We ran r²SCAN+rVV10 on Cd2In6Sn2AsP9 in C2 and found that its phonon thermal conductivity κph in the direction where it is highest, from the Boltzmann equation with r2SCAN at 300 K is 18.35 W/(m K).
When bixbyite gallium oxide (temperature: 300) is calculated with Boltzmann equation in PET-MAD, on a structure that the potential relaxed and DFT didn't, the wave-like tunneling fraction of κL at 300 K from the Boltzmann transport equation with a machine learning potential is 17.00 %, the four-phonon scattering fraction for heat-carrying phonons at 300 K (BTE, MLIP) is 3.0 %, the phonon MFP at 50% of cumulative κL at 300 K from the Boltzmann transport equation with an MLIP is 72.4 nm, the aa component of the lattice thermal conductivity tensor at 300 K (phonon Boltzmann equation, ML interatomic potential) is 9.46 W/(m K), the κph,b (300 K, MLIP + BTE) is 9.46 W/(m K) and the MLIP-based BTE lattice thermal conductivity along c at 300 K is 9.46 W/(m K). Measurements on Ga2O3 (β, C2/m) find a thermal conductivity of 21 W/(m K).
When NaNbSe2 in P6_3/mmc is calculated with r²SCAN+rVV10, the G is 47 GPa and the Young's modulus of elasticity is 115 GPa.
When the (02-21) surface of MgAl2SiO6 in R3 is calculated with r2SCAN meta-GGA, the surface energy σ is 1.9 J m⁻².